DFT results

We ran r2SCAN+SOC on Co2RuSi2 in I4/mmm, no. 139 ((001) plane strained biaxially by -1%) and found that its calculated band gap is 0.0 eV.
We ran DD-r2SCANH on zinc-blende Si0.5Ge0.5 (+2.25% [110] uniaxial strain) and found that its calculated band gap is 0.9 eV. Experimentally, Si0.5Ge0.5 (alloy, amorphous) has an optical gap of 1.43 eV (film, hydrogenated a-Si,Ge:H, about 50 at.% Ge, magnetron sputtered, Tauc plot).
We ran DFT-r2SCAN on Al3NP2 in P3m1 and found that its calculated band gap is 0.6 eV.
We ran DFT-HSE06 on Ba3Sr3S2Se4 in Cm, no. 8 and found that its calculated band gap is 3.0 eV.
We ran r2SCAN+SOC on barium monosilicide in Pnma, no. 62 and found that its calculated band gap is 0.0 eV.
When CsCaP in P4/nmm, no. 129 ((001) plane strained biaxially by -0.5%) is calculated with DFT-HSE06, the calculated band gap is 2.4 eV.
We ran M06 on InSiS3 in C2/m, no. 12 and found that its calculated band gap is 2.4 eV.
When WCo in Pmma, no. 51 ((001) plane strained biaxially by +1.5%) is calculated with TASK, the calculated band gap is 0.0 eV.
We ran r2SCAN+D3(BJ) on copper aluminum diselenide in Pm, no. 6 (at a pressure of 0.5 GPa) and found that its calculated band gap is 1.6 eV. When CuAlSe2 (I-42d) at ambient pressure is measured, the band gap is 2.6 eV.
We ran DFT-PBEsol on ScPd4ZnGa2 in P4/mmm and found that its calculated band gap is 0.0 eV.
We ran M05-2X on RbNaAg2Se2 in P-3m1, no. 164 and found that its calculated band gap is 3.5 eV.
When tetragonal silicon disulfide is calculated with r2SCAN+D3(BJ), the calculated band gap is 3.4 eV.
We ran GLLB-SC on c-boron nitride (-1.5% [111] uniaxial strain) and found that its calculated band gap is 6.5 eV. When unstrained BN (cubic, F-43m) is measured, the band gap is 6.0 eV (uncertainty 0.5 eV, X-ray emission spectra).
We ran DFT-HSE06 on TaAsO5 in P4/nmm, no. 129 and found that its calculated band gap is 5.6 eV.
When MoNi2Ga in P4/mmm, no. 123 (constrained to the MoNi2Al lattice) is calculated with DFT-HSE06, the calculated band gap is 0.0 eV.
We ran DFT-r2SCAN on SnSiO3 in R-3, no. 148 and found that its calculated band gap is 2.3 eV.
We ran DFT-HSE06 on CdSbO2Cl in P21/m, no. 11 and found that its calculated band gap is 3.5 eV.
We ran DD-PBE0 on MgPdO3 in P6322, no. 182 and found that its calculated band gap is 3.1 eV.
We ran rVV10 on CuCOBr in Pmn21, no. 31 and found that its calculated band gap is 2.2 eV.
When NiSbTe in P3m1 is calculated with r2SCAN+rVV10, the calculated band gap is 0.0 eV.
When Y6Co4NiPd in I4/mmm, no. 139 is calculated with DFT-r2SCAN, the calculated band gap is 0.0 eV.
We ran optB88-vdW on K2NiF4-type barium orthostannate (applied [001]–[100] shear of +4.5%) and found that its calculated band gap is 2.6 eV.
We ran HSEsol on Ca2Co2O5 in Ima2 (remark: not the ground state) and found that its calculated band gap is 0.0 eV.
We ran DFT-HSE06 on Sc4S3O3 in C2, no. 5 (constrained to the Ti4S3O3 lattice) (remark: doubtful: a control may not isolate what it is meant to, or may not be quite as described) and found that its calculated band gap is 2.9 eV.